sulvanite copper niobium sulfide in P-43m; DFT (LDA); G$_{VRH}$ 30.51 GPa; Young's modulus (Voigt–Reuss–Hill average) 76.37 GPa; C$_{11}$ 117.8 GPa; C$_{12}$ 17.92 GPa; C$_{44}$ 21.69 GPa
scheelite hafnium germanate, (001) in-plane biaxial strain of +3%, no out-of-plane cell relaxation; DFT-PBEsol (remark: doubtful); electron band mass 0.41 m_0
Al1 As2 In2 Sb1 in Imm2, (010) in-plane biaxial strain of +2.4%, no out-of-plane cell relaxation; DFT-PBE; calculated energy band gap 0.00 eV
TbAs (terbium arsenide) in I4/mmm; DFT-r2SCAN; magnetization M 0.00 μB per atom
Hf1 O8 Zr3 in C222, (100) in-plane biaxial strain of +3%, no out-of-plane cell relaxation; HSE06@PBE; calculated energy band gap 5.90 eV
Ge1 S4 Sb2 in R-3m; r2SCAN+rVV10; a 3.451 Å; unit-cell parameter c 46.04 Å; ρ$_{calc}$ 4.662 g/cc; average nearest-neighbor distance ⟨d$_{NN}$⟩ 2.522 Å; distance from germanium to the closest atom in its first coordination shell 2.420 Å; longest Ge–X distance (X = first-shell neighbor) 2.420 Å
BiAs (bismuth arsenide) in P6$_{3}$/mmc; DFT-PBE; V/N 28.0 Å3/atom
spinel zinc gallate, uniaxial [111] strain of +3%, laterally clamped; DFT-PBEsol; average nearest-neighbor distance ⟨d$_{NN}$⟩ 1.996 Å; distance from oxygen to the closest atom in its first coordination shell 1.988 Å; longest O–X distance (X = first-shell neighbor) 2.018 Å
Fe1 Ga2 La1 Pt1 in I-4m2; DFT-PBE; magnetization M 0.47 μB per atom
CsCl-type TiCo; MEAM (force field); V/N 12.5 Å3/atom
Ge1 Pt4 Si1 in P-6m2, 2.5 GPa; WC; calculated energy band gap 0.00 eV
Ni8Ge3Si5 in Cm, -0.8% uniaxial strain along [010]; DFT-PBEsol; longest Si–X distance (X = first-shell neighbor) 2.734 Å; average transverse strain 0.326 %
K1 N2 Na1 Pb1 in P-4m2, +1.5% [110] uniaxial strain; DFT-PBE; average transverse strain -0.246 %
As1 Sc1 Se2 Te1, isolated sheet; DFT-HSE06 (remark: doubtful); ionization potential (IP) 6.80 eV
Ge1 Hf2 O6 Sn1, isolated sheet, under an in-plane biaxial strain of +0.5%; DFT-PBEsol (remark: doubtful); ionization potential (IP) 5.88 eV
Al1 Ge2 S5 Sb1, isolated sheet; RPBE (remark: doubtful); EA 4.01 eV